First-principles data

The reaction P=O + HCl → P(Cl)-OH of one molecule with one P=O bond in PSG with a 1:8 P:Si atomic ratio (modeled as Si32P4O74) (site picked for a low transition state and a low product: 1.45 Å double bond, attacked P coordinated by 4 O, double-bond O coordinated by 1 P) was studied in rev-vdW-DF2 on r2SCAN+rVV10 geometries (remark: barely checked against measurements; the glass is a bond-switching model; probably about 0.2 eV too low, to judge by coupled cluster on molecules; a higher saddle may lie on the way), where its ΔE‡ (relative to the separated gas molecule and glass) equals 0.96 eV and its barrier to reaction from the molecule's energetically most favourable state beside the bond equals 0.05 eV.
Within optB88-vdW on rev-vdW-DF2 geometries, an ordered monolayer of C6H6O (R-OH → RO* + ½ H2, R = phenyl) on bare RuAl(110) (3.19 molecules per nm², 2 per cell) (remark: not checked against measurements; r2SCAN+rVV10's magnetism here may be an artefact; noisy by about 0.05 eV) is found to have a WF of the uncoated surface of 4.92 eV.
the gas-phase oxidative addition Ir(Me-amd)(CO) + H2O → IrH(Me-amd)(OH)(CO) (Me-amd: N,N'-dimethylacetamidinate) was studied in PW6B95-D3(BJ)//ωB97X-D3(BJ) (remark: the same calculation in ωB97M-V missed its lab check on transition metals' reaction enthalpies), where its enthalpy of reaction at 298 K equals -110.8 kJ/mol.
Within LDA, monoclinic (P21/c) Hf0.5Zr0.5O2 with Lu on 6.25% of the cation sites and compensating vacancies on 1.56% of the O sites (clamped to the polar phase's (111) plane at +2% biaxial strain, in its own lowest orientation, one quasi-random Hf15Zr15Lu2O63 cell) (remark: not checked against measurements) is found to have a ΔE relative to the polar Pca2_1 film of -8.6 meV per formula unit.